compound & symmetry & case & functional & remark & result \\
\hline
monoclinic Ag2 Au5 Pd2 (001) surface & No. 12 & 8.1-Å-thick slab & rev-vdW-DF2 & doubtful & near-Fermi-level density of states (DOS, window half-width ≈ 0.2 eV) 0.270 states/eV per atom \\
Ca2LaCu4Ga2 & C2/m & (110) surface, 7.8 Å film & DFT (PBEsol) & - & near-Fermi-level density of states (DOS, window half-width ≈ 0.2 eV) 0.700 states/eV per atom \\
Ti3Ir2NiInAl2 & Amm2 & (010) surface, 18.7 Å film & HSE12s & - & near-Fermi-level density of states (DOS, window half-width ≈ 0.2 eV) 0.373 states/eV per atom \\
tetragonal Au2 Ba1 In1 Sn1 & No. 129 & - & hybrid DFT (HSE06) & - & near-Fermi-level density of states (DOS, window half-width ≈ 0.2 eV) 0.428 states/eV per atom \\
orthorhombic La1 Pt2 Y1 & No. 38 & - & WC & - & near-Fermi-level density of states (DOS, window half-width ≈ 0.2 eV) 0.675 states/eV per atom; Fermi velocity averaged over the Fermi surface 4.787 10⁵ m/s \\
rhombohedral Ga4 Pd1 Rh2 Y1 (11$\bar{2}$0) surface & No. 166 & 10.5-Å-thick slab & hybrid DFT (HSE06) & - & near-Fermi-level density of states (DOS, window half-width ≈ 0.2 eV) 0.408 states/eV per atom \\
monoclinic Al1 Fe1 Ni4 (100) surface & No. 12 & 7.6-Å-thick slab & DFT (LDA) & - & near-Fermi-level density of states (DOS, window half-width ≈ 0.2 eV) 0.961 states/eV per atom; spin polarisation in the vicinity of the Fermi level -43.50 %; largest local magnetic moment (spin contribution) 2.736 μ_B \\
trigonal Ag3 Au2 La4 & No. 164 & - & MS-PBEl & - & near-Fermi-level density of states (DOS, window half-width ≈ 0.2 eV) 0.731 states/eV per atom \\
tetragonal Ag1 Ba4 Mg3 & No. 123 & - & hybrid DFT (HSE06) & - & near-Fermi-level density of states (DOS, window half-width ≈ 0.2 eV) 0.825 states/eV per atom \\
tetragonal Al4 Co5 Cr1 (110) surface & No. 123 & 8.0-Å-thick slab & DFT (PBEsol) & - & near-Fermi-level density of states (DOS, window half-width ≈ 0.2 eV) 0.873 states/eV per atom; spin polarisation in the vicinity of the Fermi level 33.55 %; largest local magnetic moment (spin contribution) 1.823 μ_B \\
hexagonal Cr1 Ge1 (10$\bar{1}$0) surface & No. 191 & 14.3-Å-thick slab & hybrid DFT (HSE06) & - & near-Fermi-level density of states (DOS, window half-width ≈ 0.2 eV) 0.346 states/eV per atom \\
hexagonal Ni1 Rh3 Ru4 (11$\bar{2}$0) surface & No. 187 & 4.0-Å-thick slab & hybrid DFT (HSE06) & - & near-Fermi-level density of states (DOS, window half-width ≈ 0.2 eV) 0.464 states/eV per atom; spin polarisation in the vicinity of the Fermi level 16.61 %; largest local magnetic moment (spin contribution) 1.262 μ_B \\
Al1 Ge1 La1 & - & (110) slab, thickness t ≈ 8 Å & r2SCAN+rVV10 & - & near-Fermi-level density of states (DOS, window half-width ≈ 0.2 eV) 0.468 states/eV per atom \\
tetragonal Bi1 Pt2 Y2 & No. 127 & - & AM05 & doubtful & near-Fermi-level density of states (DOS, window half-width ≈ 0.2 eV) 0.412 states/eV per atom \\
cubic Mo1 Nb2 Ti1 & No. 216 & - & DFT (r2SCAN) & - & near-Fermi-level density of states (DOS, window half-width ≈ 0.2 eV) 1.467 states/eV per atom; Fermi velocity averaged over the Fermi surface 4.591 10⁵ m/s \\
hexagonal Al3 Ca3 Pt1 Sn2 (10$\bar{1}$0) surface & No. 189 & 12.5-Å-thick slab & DFT (LDA) & - & near-Fermi-level density of states (DOS, window half-width ≈ 0.2 eV) 0.509 states/eV per atom \\
orthorhombic Co4 Ir1 Ru1 (010) surface & No. 38 & 5.2-Å-thick slab & hybrid DFT (HSE06) & - & near-Fermi-level density of states (DOS, window half-width ≈ 0.2 eV) 0.246 states/eV per atom; spin polarisation in the vicinity of the Fermi level 5.07 %; largest local magnetic moment (spin contribution) 2.247 μ_B \\
hexagonal Au1 Cu2 Mg3 Y3 & No. 189 & - & v2-sregTM & - & near-Fermi-level density of states (DOS, window half-width ≈ 0.2 eV) 0.906 states/eV per atom \\
WInO4 & Cmmm & (010) surface, 14.1 Å film & BEEF-vdW & - & near-Fermi-level density of states (DOS, window half-width ≈ 0.2 eV) 0.507 states/eV per atom \\
Ni3Si & I4/mmm & (100) surface, 3.5 Å film & DFT (r2SCAN) & - & near-Fermi-level density of states (DOS, window half-width ≈ 0.2 eV) 0.861 states/eV per atom \\
orthorhombic Au2 Bi1 In2 & No. 36 & - & hybrid DFT (HSE06) & - & near-Fermi-level density of states (DOS, window half-width ≈ 0.2 eV) 0.279 states/eV per atom \\
tetragonal Mn1 Sc1 Si1 (100) surface & No. 129 & 9.4-Å-thick slab & DFT (r2SCAN) & - & near-Fermi-level density of states (DOS, window half-width ≈ 0.2 eV) 0.571 states/eV per atom; spin polarisation in the vicinity of the Fermi level -8.36 %; largest local magnetic moment (spin contribution) 3.415 μ_B \\
hexagonal Ga2 Ru1 Y6 (10$\bar{1}$0) surface & No. 189 & 6.7-Å-thick slab & DFT (PBEsol) & - & near-Fermi-level density of states (DOS, window half-width ≈ 0.2 eV) 1.334 states/eV per atom \\
hexagonal N3 Ru1 Ta2 & No. 189 & - & DFT (PBEsol) & - & near-Fermi-level density of states (DOS, window half-width ≈ 0.2 eV) 0.467 states/eV per atom; G$_H$ 97.80 GPa; modulus of elasticity (Hill average) 267.4 GPa; elastic stiffness c11 444.6 GPa; elastic stiffness c12 335.4 GPa; elastic stiffness c13 178.6 GPa \\